{"formula": "CdTe", "sg": "#216", "case": "intrinsic-type stacking fault on the (111) plane, 2×10²⁰ h⁺/cm³ in the valence band", "xc": "LDA on r2SCAN geometries", "remark": "not checked against measurements", "fault energy per unit area [mJ/m²]": 14.7}
{"formula": "InGaZnO4", "sg": "#10", "case": "point defect Sn_Ga, Ga and Zn ordered in rows, charge +1, atom: O with 1 Ga at 1.91 Å, 1 Sn at 1.99 Å and 2 Zn at 2.01 to 2.39 Å, 2.0 Å from the defect", "xc": "r2SCAN ΔSCF", "remark": "such values missed their lab check", "oxygen 1s core-electron binding energy minus its value at the same site in the defect-free lattice [eV]": 0.74, "O 1s binding energy minus its site-averaged value in the defect-free lattice [eV]": 1.01, "initial-state contribution to the O 1s core-level shift relative to the same site in the perfect crystal [eV]": 0.80, "final-state contribution to the O 1s core-level shift relative to the same site in the perfect crystal [eV]": -0.06}
{"formula": "alpha-Al2O3", "sg": "#167", "case": "point defect W_i, charge +1, spin 1/2, about Ci symmetry, nucleus: Al with 6 O at 1.83 to 2.01 Å, 2.86 Å from the atom with the most spin, mean of 2 alike", "xc": "r2SCAN on HSE06 geometries", "remark": "the isotropic part lacks core polarization", "a_iso(²⁷Al) [MHz]": 8.17, "²⁷Al dipolar hyperfine coupling b (A∥ = a_iso + 2b) [MHz]": 0.49}
{"formula": "quartz (SiO2)", "sg": "#154", "case": "B_Si–N_O, charge 0, spin 1, about C1 symmetry, nucleus: O with 1 B at 1.42 Å and 1 Si at 1.60 Å, 2.43 Å from the atom with the most spin", "xc": "DFT-HSE06", "remark": "the ground state is unsure; HSE06, which gave the structure, may spread the hole too far", "Np↑ − Np↓ in the atom's PAW sphere [electrons]": 0.027}
{"formula": "amorphous In2O3", "case": "O atom (bonded to 3 In; to 4 In without the defect; 3.31 Å from the defect) at an O vacancy holding one H (charge +1; as H on metal; the missing O was bonded to 4 In; nearest metals In at 2.0 Å, In at 2.5 Å, In at 2.6 Å, In at 3.0 Å and In at 3.7 Å)", "xc": "LAK on r2SCAN geometries", "remark": "such values missed their lab check; a learned potential made the glass", "¹⁷O NMR quadrupolar coupling parameter C_Q [MHz]": 3.22}
{"formula": "Co/Si-terminated B20 CoSi(100) with a flat, clean surface", "case": "cut with its top layer 0.87 Å above the next (Co/Si) layer, primitive surface cell", "xc": "PBEsol + Boltzmann transport", "remark": "the same calculation in r2SCAN missed its lab check on pure metals; leaves out conduction by topological surface states", "non-specularity 1 − p of electron scattering (0 if specular)": 0.166, "surface-scattering contribution to the resistivity–thickness product per surface, thick-film limit, averaged over current directions [μΩ cm nm]": 29.68, "Δρ·d per surface (thick-film limit, current along the less resistive of two orthogonal surface axes) [μΩ cm nm]": 28.04, "additional resistivity × thickness (Δρ·t) due to one surface of a thick film, with current flowing along the higher-resistance of two perpendicular surface axes [μΩ cm nm]": 31.33, "diffuse fraction (1 − p) for the unrelaxed atomic positions, 0 for mirror-like reflection": 0.160, "(ρ − ρ_bulk)·d per surface of a thick film in the fully diffuse limit [μΩ cm nm]": 178.37}
{"formula": "a free-standing (011) film of 8 cation layers cut from polar orthorhombic (Pca21) HfO2", "case": "polar axis c, with 3 HCl taken up on each face per 37 Å² cell", "xc": "LDA on r2SCAN+rVV10 geometries", "remark": "not checked against measurements; it may have no barrier to the lower form; sensitive to the arrangement of H; only metastable", "vacuum level offset ΔE_vac (positive polar face minus negative polar face) [eV]": -0.48}
{"formula": "otherwise H-passivated (111) surface of Si", "case": "band of the symmetric Si-Cl stretch of Cl bonded to Si (mixed with the Si-Si stretch of SiH bonded to two Cl and Si; one mode per cell) at the reacting site after the step SiH2Cl2(g) → SiHCl2* + H* (at two neighbouring top atoms (bare Si and bare Si)), in-plane cell area of 1.2 nm²", "xc": "DFT-PBEsol", "remark": "the product may have lower forms", "mean internuclear distance r of the bonds taking part in the stretch [Å]": 2.061}
{"formula": "the reaction Al(CH2CHCH2)(C2H5)2* → Al(C2H5)2* + CH2CHCH2* on Al/Ni-terminated NiAl(110)", "xc": "harmonic transition-state theory on RPBE//rev-vdW-DF2", "common logarithm of the rate constant of the back reaction in s⁻¹ per site, at 300 °C and unit coverages": 8.2, "log₁₀ of the surface reaction probability per collision from the gas phase at 300 °C": -7.0}
{"formula": "HfSiO4", "sg": "#141", "case": "point defect N_O, charge 0, spin 1/2, about Cs symmetry, nucleus: Hf with 7 O at 2.10 to 2.29 Å and 1 N at 2.16 Å, 2.16 Å from the atom with the most spin", "xc": "DFT-HSE06", "remark": "the isotropic part lacks core polarization", "smallest-magnitude principal value of the ¹⁷⁷Hf hyperfine tensor [MHz]": -21.1, "hafnium-177 hyperfine interaction tensor eigenvalue with the middle absolute value [MHz]": -22.9, "¹⁷⁷Hf A-tensor eigenvalue of largest magnitude [MHz]": -25.5}
{"formula": "HF2⁻ attack on a GeH2(OH)-SiH3 cluster representing SiGe with Ge–Si bond rupture in aqueous medium", "case": "3 additional explicit water molecules, 1 M etchant, direct pathway without adduct formation", "xc": "ωB97M-V/SMD//B3LYP-D4", "remark": "this method missed its lab check; the change with temperature is unreliable; ωB97M-V's barriers for Ge and SiGe are far above those from measured etch rates", "maximum Gibbs energy rise from the reactants or any minimum to a later transition state at 80 °C [kJ/mol]": 154.7, "log₁₀(k_TST/s⁻¹) per bond (80 °C, [etchant] = 1 M)": -10.0}
{"formula": "monoclinic Ga2O3", "case": "point defect Ag_Ga, Ga site with O coordination number 6 and average bond distance 2.00 Å, supercell moment 0 μB for charge +2, 1 μB for charge +1", "xc": "DFT-HSE06", "ε(1+/2+) − Ev [eV]": 0.35, "Ec − ε(1+/2+) [eV]": 3.86}
{"formula": "AlN", "case": "Ti_Al–H_i, charge 0, atom: N with 3 Al at 1.87 to 1.92 Å and 1 Ti at 1.94 Å, 1.9 Å from the defect", "xc": "HSE06 ΔSCF on r2SCAN geometries", "remark": "such values missed their lab check", "EB(N 1s) − EB(N 1s, perfect crystal) [eV]": -0.07}
{"formula": "Sn on In's site with added H near the interface of amorphous Al2O3 on bixbyite In2O3(001)", "case": "3.7 Å into the bixbyite In2O3 from interface 1", "xc": "DFT-r2SCAN", "remark": "one site in one model; this method missed its lab check", "d(O-H), q = +2 [Å]": 0.981, "harmonic O-H stretch frequency at charge +2 [1/cm]": 3411, "anharmonic ν̃(O–H) stretch, charge state +2 [1/cm]": 3161, "harmonic O-D stretch wavenumber at charge state +2 [1/cm]": 2483, "anharmonic O-D LVM wavenumber, q = +2 [1/cm]": 2351}
{"formula": "TiI4(ads) → TiI3(ads) + I(ads) on TiN(100) with mixed N/Ti termination", "xc": "harmonic transition-state theory on r2SCAN+rVV10//rev-vdW-DF2", "remark": "the same calculation in rev-vdW-DF2 missed its lab check on barriers; an adsorbed state has a lower form, perhaps behind a barrier; DFT didn't follow the whole path", "log10(k1/s⁻¹), forward step, T = 200 °C": 11.7, "log10(k1/s⁻¹), forward step, T = 300 °C": 11.8, "log10(k1/s⁻¹), forward step, T = 400 °C": 11.8}
{"formula": "bare Ru(0001) slab", "case": "C atom (bonded to H, 2 C and Ru; one of 5 alike) of intact adsorbed RuCpEt(CO)2, adsorbed at an areal density of 0.99/nm²", "xc": "RPBE ΔSCF on r2SCAN+rVV10 geometries", "remark": "not checked against measurements; at best metastable, as a reacted form is lower", "core-level C 1s binding-energy shift (relative to C bonded to H, 2 C and Ru in gaseous RuCpEt(CO)2, after adding the adsorbate-free surface's work function) [eV]": -1.30}
{"formula": "an isolated pair of neutral Al and Sc atoms", "case": "lowest electronic state found", "xc": "scalar-relativistic r2SCAN", "HOMO energy at 0.15 Å [eV]": -4.04, "HOMO energy at 0.2 Å [eV]": -3.62, "HOMO energy at 0.25 Å [eV]": -3.53, "HOMO energy at 0.3 Å [eV]": -2.88, "HOMO energy at 0.35 Å [eV]": -2.78, "HOMO energy at 0.4 Å [eV]": -6.19}
{"formula": "CH3CHC* on Si-terminated Mo5Si3(110)", "xc": "rev-vdW-DF2", "remark": "this method missed its lab check", "ΔE_form (ref. CH4(g) and H2(g)) [eV]": 2.37}
{"formula": "bare Mo(110)", "case": "reaction Mo(cht)(CO)3 → Mo(cht)(CO)2* + CO* (Mo(cht)(CO)3 = tricarbonyl(cycloheptatriene)molybdenum) at a full inhibitor layer of butylphosphonic acid (bound by BuPO3H2 → PC4H10O3* + ½ H2; 5.9 per nm²), less one molecule per cell,, 1.54 nm² cell", "xc": "rev-vdW-DF2//r2SCAN+rVV10", "remark": "not checked against measurements; from a constrained structure, not a true saddle; the inhibitors move aside, over an unknown barrier; the reference layer relaxed to a lower form", "ETS relative to the separated reactants [eV]": 7.66, "Ea from the adsorbed state [eV]": 8.16, "shift of the transition-state energy by the inhibitor, inhibited less uninhibited surface, each at its best site [eV]": 12.60}
{"formula": "InP", "case": "point defect I_P, Δμi = 0 for all elements, relative to the elemental phases", "xc": "r2SCAN+rVV10 with HSE06 band edges", "remark": "not converged with the cell's size; not checked against measurements", "energy of defect formation with the Fermi level at the gap centre [eV]": 0.74, "most stable charge state with the Fermi level at midgap [e]": 2}
{"formula": "Cs2In3", "sg": "I4/mmm", "case": "r2SCAN structure", "xc": "r2SCAN + Boltzmann transport with a constant mean free path", "remark": "this method missed its lab check; its Fermi surface is small, so slight doping could change this greatly; it has a gap, or nearly one, in some functional, so may be no metal; the mean Hall coefficient's sign depends on the scattering that is assumed; may not be converged; the bands' parts of the mean Hall coefficient nearly cancel, so unequal scattering could change even its sign; so anisotropic that a polycrystal's value can lie far from the mean", "ordinary low-field Hall coefficient RH for B ∥ a at 295 K (negative for electrons) [×10⁻¹⁰ m³/C]": 1170, "ordinary weak-field Hall coefficient at 295 K with the field along the c axis (negative for electron-like carriers) [×10⁻¹⁰ m³/C]": -1700, "295 K ordinary Hall coeff. (low field, avg. over directions, − for electrons, + for holes) [×10⁻¹⁰ m³/C]": 216}
{"formula": "isolated neutral Nb–Mo diatomic system", "case": "state: lowest found, ratio: interaction energy / unscreened nuclear repulsion energy", "xc": "scalar-relativistic r2SCAN", "remark": "not checked against measurements", "Coulomb screening function at an internuclear distance of 0.7 Å": 0.0238, "Coulomb screening function at an internuclear distance of 0.8 Å": 0.0164, "Coulomb screening function at an internuclear distance of 0.9 Å": 0.0110, "Coulomb screening function at an internuclear distance of 1 Å": 0.00724, "Coulomb screening function at an internuclear distance of 1.1 Å": 0.00470, "Coulomb screening function at an internuclear distance of 1.2 Å": 0.00299}
{"formula": "reaction Rh(acac)* + H* → Rh* + Hacac* on Rh(111)", "case": "Hacac: acetylacetone (enol), acac: acetylacetonate", "xc": "optB88-vdW//rev-vdW-DF2", "remark": "the same calculation in rev-vdW-DF2 missed its lab check; the saddle is only one stage's, and another may be higher; DFT didn't follow the whole path", "energy barrier measured from the isolated adsorbed reactants [eV]": 1.16}
{"formula": "gaseous SnMe(NMe2)⁻", "case": "doublet, anion of: (dimethylamido)(methyl)tin", "xc": "ωB97X-D3(BJ)", "centre-to-ligand Sn–C distance [Å]": 2.232, "internuclear separation R(Sn–N) [Å]": 2.138, "carbon–tin–nitrogen angle [deg]": 94}
{"formula": "P21/c Hf0.5Zr0.5O2 with 12.5% of the cations replaced by Sc, charge-balanced by O vacancies at 3.12% site concentration", "case": "+2% biaxial strain relative to the polar phase's (111) plane, lowest-energy orientation for this phase, one Hf14Zr14Sc4O62 SQS cell", "xc": "r2SCAN+rVV10", "effective CN of Sc": 6.1, "mean Sc bond length [Å]": 2.122, "effective CN of Hf": 6.5, "mean Hf bond length [Å]": 2.116, "effective CN of Zr": 6.5, "mean Zr bond length [Å]": 2.134}
{"formula": "an extra Mo atom in porous organosilicate glass (SiCOH) with two methyl groups to three Si", "case": "charge +1, Fermi level at mid-gap, mean over cells' lowest sites", "xc": "HSE06 on r2SCAN geometries", "remark": "not checked against measurements; the glass is a bond-switching model", "solution energy relative to a free molybdenum atom [eV]": -1.23}
{"formula": "elementary step Ti(CH3)2Cl2* + * → Ti(CH3)Cl2* + CH3* on Al-terminated Al3Ti(110)", "xc": "rev-vdW-DF2", "remark": "this method missed its lab check; the saddle has no imaginary mode on a rigid slab", "Ea from the adsorbed reactant [eV]": 0.57}
{"formula": "gaseous MoCl(PMe3)2", "case": "name: chlorobis(trimethylphosphine)molybdenum", "xc": "binary-encounter-Bethe (BEB) theory on Hartree-Fock orbitals with an ωB97M-V threshold", "remark": "not checked against measurements; Hartree-Fock's electronic state may differ from DFT's", "electron-impact total ionization cross section (TICS) at 8 eV [Å²]": 0.679, "electron-impact total ionization cross section (TICS) at 10 eV [Å²]": 1.62, "electron-impact total ionization cross section (TICS) at 12 eV [Å²]": 3.23, "electron-impact total ionization cross section (TICS) at 15 eV [Å²]": 6.74, "electron-impact total ionization cross section (TICS) at 20 eV [Å²]": 14.1, "electron-impact total ionization cross section (TICS) at 30 eV [Å²]": 24.5}
{"formula": "β-Si3N4", "sg": "P63/m", "case": "Al on Si's site, net spin 1 μB at charge 0 and 0 μB at charge -1", "xc": "DFT-r2SCAN", "remark": "such values missed their lab check", "ħΩ (charge 0, 0/-1 configuration coordinate) [meV]": 41, "ΔE_rel at q = -1, initial geometry q = 0 [eV]": 0.43, "electron–phonon coupling strength (Huang–Rhys factor) in charge state -1, from the geometry of charge state 0": 4.7, "ħΩ (charge -1, 0/-1 configuration coordinate) [meV]": 71, "emission FWHM at 0 K for electron capture in charge state 0 [eV]": 0.54}
{"formula": "distorted, bare (100) slab of cubic TaN", "case": "N atom (in C6H15NSi; bonded to 2 C and Si, and to Ta of the surface) of reacted SiH3(NiPr2) (split into C6H16NSi (on N and Ta) and H (on Ta)), adsorbed at an areal density of 0.65/nm²", "xc": "RPBE ΔSCF on r2SCAN+rVV10 geometries", "remark": "its lab check passed, but had no case like this; the thin slab distorts; the surface is metastable, as it has a lower form; the slab is probably too thin, so it may be 0.4 eV off; other products may be lower", "N 1s BE (vs. EF, one-point calibration to experiment) [eV]": 399.10, "N 1s BE shift from the substrate signal [eV]": 0.65}
{"formula": "clean GaN(10-10) surface", "case": "C atom (in C6H18HfN3; bonded to 3 H and N; one of 6 alike) of the adsorbed product of the step Hf(NMe2)4 → Hf(NMe2)3* + NMe2*, adsorbed at an areal density of 1.01/nm²", "xc": "PBEsol ΔSCF on r2SCAN+rVV10 geometries", "remark": "not checked against measurements; the product may have lower forms", "core-level shift (CLS) of C 1s referenced to the C atom with 3 H and one N as nearest neighbors in an isolated Hf(NMe2)4 molecule [eV]": 0.36}
{"formula": "Cl on O's site in amorphous In-Zn oxide (In:Zn = 1:2)", "case": "mean over sites, Fermi level at the conduction band minimum, against ½Cl2 and ½O2", "xc": "HSE06 (relaxed in HSE06)", "remark": "a learned potential made the glass; not checked against measurements; some of its traps are shallow in r2SCAN, and may ionise in a larger cell", "energy of formation for charge state -1 [eV]": 2.82}